DFT results

compound; symmetry; system; method; remark; result
MgGeO₃; #155; +2.4% biaxial strain in the (0001) plane, other dimensions held; DFT (PBEsol); doubtful; "hole mass (harmonic mean over directions) 2.304 m_e; energy relative to the unstrained cell 14.13 meV/atom"
BaAl₂HfO₆; #121; -; AM05; -; calculated smallest direct gap 3.471 eV